According to PBEsol, the (11-20) surface of IrSb [P63/mmc] (8.0 Å film) has a specific surface energy of 1.22 J m-2. According to MACE-MPA-0 (machine-learned potential), a (001) slab of orthorhombic perovskite CrCaO₃ (7.8 Å thick layer) (remark: not the ground state) has a specific surface energy of 0.82 J m-2. At the LAK level, a (100) slab of PdRuGeSi [Pmn2₁] (9.4 Å thick layer) (remark: doubtful: it includes the strain energy of another functional's geometry) shows a specific surface energy of 1.47 J m-2. At the PBEsol+SOC level, a (101̄0) slab of Co₃Sc₂Si [P6₃/mmc] (4.3 Å thick layer) shows a specific surface energy of 2.19 J m-2. According to HSE06, the (110) surface of Ti5Rh4Pd [P4/mmm] (8.2 Å film) (remark: doubtful: it includes the strain energy of another functional's geometry) has a specific surface energy of 1.87 J m-2. At the PBEsol level, the (10-10) surface of MoCr2 [P63/mmc] (12.4 Å film) shows a specific surface energy of 3.28 J m-2. At the MACE-MPA-0 (machine-learned potential) level, a (010) slab of Ga₂Co₄Ca₃ [C2/m] (6.1 Å thick layer) shows a specific surface energy of 1.09 J m-2. At the PET-OMAD-S (machine-learned potential) level, a (001) slab of SrBaGe₃ [Cmcm] (4.2 Å thick layer) shows a specific surface energy of 0.60 J m-2. According to LDA, the (100) surface of SrMgZnGa2 [I-4m2] (8.7 Å film) (remark: doubtful: it includes the strain energy of another functional's geometry) has a specific surface energy of 1.00 J m-2. According to r²SCAN, a (001) slab of WBaN₃ [C2/m] (12.4 Å thick layer) has a specific surface energy of 1.06 J m-2. At the vdW-DF-C09 level, a (110) slab of Co₃Ti₂Y [P4/mmm] (8.4 Å thick layer) (remark: doubtful: it includes the strain energy of another functional's geometry) shows a specific surface energy of 2.04 J m-2. According to r²SCAN, the (11-20) surface of SrAl2 [P6/mmm] (13.9 Å film) (remark: doubtful: it includes the strain energy of another functional's geometry) has a specific surface energy of 1.09 J m-2. At the HISS level, a (100) slab of IrZrP [Pnma] (16.2 Å thick layer) (remark: doubtful: it includes the strain energy of another functional's geometry) shows a specific surface energy of 2.69 J m-2. According to LDA, a (110) slab of Al₅AgNi₄ [P4/mmm] (8.1 Å thick layer) (remark: doubtful: it includes the strain energy of another functional's geometry) has a specific surface energy of 1.74 J m-2. At the r²SCAN level, a (112̄0) slab of delafossite AgScO₂ (9.6 Å thick layer) shows a specific surface energy of 1.16 J m-2. At the MACE-MPA-0 (machine-learned potential) level, the (0001) surface of ErH3O3 [P63/m] (7.0 Å film) (remark: not the ground state) shows a specific surface energy of 0.62 J m-2.